First-principles data

- HfPd5Ag2 (I4/mmm): r²SCAN mean Bader basin volume V_Bader of Hf 12.3 Å^3, mean Bader basin volume V_Bader of Pd 16.7 Å^3, mean Bader basin volume V_Bader of Ag 16.0 Å^3
- monoclinic LuGeO3Cl (C2/m, #12): r²SCAN mean Bader basin volume V_Bader of Lu 12.4 Å^3, mean Bader basin volume V_Bader of Ge 6.3 Å^3, mean Bader basin volume V_Bader of O 12.8 Å^3, mean Bader basin volume V_Bader of Cl 26.3 Å^3
- Ba2PbO3 (P-1): r²SCAN mean Bader basin volume V_Bader of Ba 26.1 Å^3, mean Bader basin volume V_Bader of Pb 30.1 Å^3, mean Bader basin volume V_Bader of O 17.4 Å^3
- triclinic Fr2CuCr4O14·2H2O (P-1, #2): r2SCAN+U mean Bader basin volume V_Bader of Fr 39.1 Å^3, mean Bader basin volume V_Bader of Cu 9.5 Å^3, mean Bader basin volume V_Bader of Cr 7.3 Å^3, mean Bader basin volume V_Bader of O 17.2 Å^3, mean Bader basin volume V_Bader of H 1.7 Å^3
- Rb4K2Fe2O5 (C2/m): r2SCAN+U mean Bader basin volume V_Bader of Rb 27.1 Å^3, mean Bader basin volume V_Bader of K 20.0 Å^3, mean Bader basin volume V_Bader of Fe 17.8 Å^3, mean Bader basin volume V_Bader of O 18.9 Å^3
- Fe4RuRh15 (P4/mmm): r²SCAN mean Bader basin volume V_Bader of Fe 9.9 Å^3, mean Bader basin volume V_Bader of Ru 13.3 Å^3, mean Bader basin volume V_Bader of Rh 14.5 Å^3
- TaRu2 (Cmmm): r²SCAN mean Bader basin volume V_Bader of Ta 13.0 Å^3, mean Bader basin volume V_Bader of Ru 15.9 Å^3
- rhombohedral Na3Ag3MgBr8 (R-3m, #166): r2SCAN+rVV10 mean Bader basin volume V_Bader of Na 9.3 Å^3, mean Bader basin volume V_Bader of Ag 20.1 Å^3, mean Bader basin volume V_Bader of Mg 6.1 Å^3, mean Bader basin volume V_Bader of Br 36.1 Å^3